DFT results

r2SCAN linear response gives the manganese iron titanium oxide MnFe2TiO6 (space group R3) a spin-wave stiffness D from linear response of 442 meV Å².